Simulation summary

Task: estimate the r2SCAN+rVV10 result for the band of the O-H stretch of OH bonded to Si (2 modes per cell) at the reacting site before the step O-SiMe3* + [AlMe2(OiPr)]2 → O-Al2Me3(OiPr)2* + SiMe4 (earlier: SiMe3(NMe2) binds at O-H and loses NMe2 as HNMe2) on low-cristobalite SiO2(101) (single-silanol coverage: 4.9 nm⁻²) (1.6 nm² surface cell) (remark: such values missed their lab check in r2SCAN+rVV10).
Answer: intensity-weighted harmonic frequency ΣI_iω_i/ΣI_i 3781 cm-1, Morse-estimated fundamental ν01 3592 cm-1 and harmonic wavenumber ν̃ of the deuterated analogue (D instead of H) 2754 cm-1

Task: estimate the GGA-PBEsol result for the band of the bend of NH bonded to two Si (mixed with the torsion of OH bonded to Si; the lower in wavenumber of 2 such; one mode per cell) at the reacting site before the step O-H* + SiMe3(NMe2) → O-SiMe3* + HNMe2 on β-Si3N4(0001) surface terminated with 6.0 OH and 6.0 NH per nm² (1.5 nm² surface cell) (remark: such values missed their lab check in r2SCAN+rVV10).
Answer: ω_harm 855 cm-1

Task: estimate the r2SCAN+rVV10 result for the band of the Si-H stretch of SiH bonded to Ge and two Si (one mode per cell) at the reacting site after the step SiH2* → SiH* + H* (bridging neighbouring atoms of two dimers in one row (Ge and Ge)) on slab of Si(001) with an otherwise unterminated 2×1 surface (2.4 nm² surface cell) (remark: the product may have lower forms).
Answer: ω_harm 2161 cm-1, Morse-estimated fundamental ν01 2080 cm-1 and harmonic wavenumber ν̃ of the deuterated analogue (D instead of H) 1555 cm-1

Task: estimate the GGA-PBEsol result for C on Ge's site next to In on Ge's site in diamond-cubic Ge in Fd-3m (at the measured lattice, charge -1, C3v symmetry, local vibrational mode: the 2nd highest of 2, mainly a stretch of In-C).
Answer: harmonic wavenumber for a supercell of 64 lattice sites with single-k-point sampling 500 cm-1

Task: estimate the r2SCAN+rVV10 result for the band of the rock of CH3 bonded to Si (the 3rd highest in wavenumber of 3 such; one mode per cell) at the reacting site after the step SiMe3(NMe2) → SiMe3* + NMe2* on m-HfO2(-111) surface without adsorbates (1.3 nm² surface cell) (remark: such values missed their lab check in r2SCAN+rVV10; the product may have lower forms).
Answer: ω_harm 656 cm-1 and harmonic wavenumber ν̃ of the deuterated analogue (D instead of H) 494 cm-1

Q: What does rev-vdW-DF2 give for the band of the bend of OH bonded to three Mo (the higher in wavenumber of 2 such; one mode per cell) at the reacting site after the step H2O → OH* + H* (H2O dissociates at a bond to H) on Mo(110)-(2×1)-O with O in threefold hollows at half-monolayer coverage (1.1 nm² surface cell) (remark: such values missed their lab check in r2SCAN+rVV10; the product may have lower forms)?
A: The ω_harm is 658 cm-1.

Q: What does r²SCAN give for the (Si(Ga) + Be(Ga)) complex in cubic GaAs (charge 0, Cs symmetry, local vibrational mode: the 4th highest of 6)?
A: The harmonic vibrational wavenumber is 373 cm-1 and the harmonic wavenumber for ²⁸Si → ³⁰Si isotopic substitution at the Si atom of the defect is 363 cm-1.

Q: What does r²SCAN give for the (Sn(Ga) + B(Ga)) complex in wurtzite GaN in P63mc, No. 186 (charge +1, C1 symmetry, local vibrational mode: the highest of 7) (remark: may lie within the host's longitudinal optical band)?
A: The harmonic vibrational wavenumber is 777 cm-1 and the ω_harm (defect B: ¹¹B → ¹⁰B) is 796 cm-1.